With DFT (r2SCAN), we obtain for FeCu2Zn8 in C2/m, No. 12 a Fe-site V_zz of 1.12 ×10²¹ V/m², a η of the EFG at Fe of 0.29, a Cu-site V_zz of 0.78 ×10²¹ V/m², a η of the EFG at Cu of 0.53, a size of the Cu NMR quadrupolar coupling C_Q of 4.16 MHz and a highest Cu NQR frequency of 2.18 MHz.
With r2SCAN+rVV10 shifted to the HSE06 gap, we obtain for LiTlCeBr6 in P-31c, No. 163 a n(E ⊥ c) at 589 nm of 2.69 and a refractive index n_c at 589 nm of 2.48.